Simulation summary

Si44N62H26 model of a-SiN:H with 20% hydrogen content, one Xe atom, diffusion bottleneck in one simulation cell, ring of 9 Si + 9 N, center 1.68 Å from the nearest unperturbed host atom, closest contact d(Xe–H) = 2.42 Å
functional: r2SCAN on r2SCAN+rVV10 geometries
remark: not checked against measurements; the glass is a bond-switching model
barrier to permeation (highest point of the easiest path through the glass, relative to the free gas): 3.62 eV
barrier to diffusion (highest point of the easiest path through the glass, relative to the lowest site): 3.72 eV